First-principles data

amorphous Ge0.39Te0.32Se0.29; r2SCAN+rVV10 (remark: a learned potential made the glass; its conductivities tend to be high); κ_min (Cahill-Pohl, 300 K) 0.28 W/mK; κ_min (Cahill-Pohl, high-T limit) 0.29 W/mK; longitudinal elastic wave speed 2.40 km s⁻¹; shear wave speed 1.33 km s⁻¹